At the DFT (PBEsol) level, ZrNb₂VN₄ in Imm2, #44 (remark: without LO-TO splitting) shows a maximum zone-center phonon frequency (no LO-TO splitting) of 684 1/cm.
According to DFT (r2SCAN), CoPt₂Ni₃ in P3m1, #156 (remark: without LO-TO splitting) has a maximum zone-center phonon frequency (no LO-TO splitting) of 263 1/cm.
At the DFT (PBEsol) level, BaMgS₂ in Pnma, #62 (remark: without LO-TO splitting) shows a maximum zone-center phonon frequency (no LO-TO splitting) of 408 1/cm.
At the DFT (PBEsol) level, Ti2Al3 in I4/mmm (remark: without LO-TO splitting) shows a maximum zone-center phonon frequency (no LO-TO splitting) of 291 1/cm.
According to rVV10, Pt₃TeS₄Se in R3, #146 (remark: without LO-TO splitting) has a maximum zone-center phonon frequency (no LO-TO splitting) of 308 1/cm.
At the DFT (PBEsol) level, SrZnO₂ in Pna2₁, #33 (remark: without LO-TO splitting) shows a maximum zone-center phonon frequency (no LO-TO splitting) of 558 1/cm.
At the DFT (PBEsol) level, LaIrGeN in P4/nmm (remark: without LO-TO splitting) shows a maximum zone-center phonon frequency (no LO-TO splitting) of 665 1/cm.
At the SevenNet-0 (machine-learned potential) level, YBO₂Se in Cmc2₁, #36 (remark: without LO-TO splitting) shows a maximum zone-center phonon frequency (no LO-TO splitting) of 1449 1/cm.
At the MACE-MPA-0 (machine-learned potential) level, LaCoPdSb₂ in P4/nmm, #129 (remark: without LO-TO splitting) shows a maximum zone-center phonon frequency (no LO-TO splitting) of 220 1/cm.
At the PET-MAD-S 1.6 (machine-learned potential) level, Mg₃RuPd₂Sn₃ in P6̄2m, #189 (remark: without LO-TO splitting) shows a maximum zone-center phonon frequency (no LO-TO splitting) of 258 1/cm.
At the PET-OMAD-S (machine-learned potential) level, TaNbN in P21/m (remark: without LO-TO splitting) shows a maximum zone-center phonon frequency (no LO-TO splitting) of 575 1/cm.
According to EAM (force field), ZrTiCoPd in P4mm, #99 (remark: doubtful: it relaxed to a cell whose proportions differ from the given one's by over 8%; without LO-TO splitting) has a maximum zone-center phonon frequency (no LO-TO splitting) of 243 1/cm.
According to DFT (PBEsol), ZrTa₃Ga₂ in Fmm2, #42 (remark: without LO-TO splitting) has a maximum zone-center phonon frequency (no LO-TO splitting) of 299 1/cm.
According to MACE-MPA-0 (machine-learned potential), Cu₂InSi in P2₁/m, #11 (remark: without LO-TO splitting) has a maximum zone-center phonon frequency (no LO-TO splitting) of 304 1/cm.
According to DFT (PBEsol), Mg8Bi in I4/mmm (remark: without LO-TO splitting) has a maximum zone-center phonon frequency (no LO-TO splitting) of 227 1/cm.
At the PET-OMat-S (machine-learned potential) level, YCu₂As₂ in P3̄m1, #164 (remark: without LO-TO splitting) shows a maximum zone-center phonon frequency (no LO-TO splitting) of 213 1/cm.